DFT results

compound	case	theory	theoretical band gap [eV]
CuAu-ordered Ga0.5Al0.5As	-1.2% biaxial strain in the (110) plane	HSE06	1.83